Compound; Case; Theory; Remark; ω_harm [cm⁻¹]
α-cristobalite SiO2(101) with a single-silanol density of 4.9 nm⁻²; band of the Si-O stretch of OH bonded to Hf and Si (one mode per cell) at the reacting site before the step Hf-O-H* + SiMe3(NMe2) → Hf-O-SiMe3* + HNMe2 (earlier: HfCl4 binds at O-H and loses Cl as HCl, then H2O replaces the grafted group's Cl with OH, releasing HCl (three times)), in-plane cell area of 1.6 nm²; PBEsol; such values missed their lab check in r2SCAN+rVV10; 828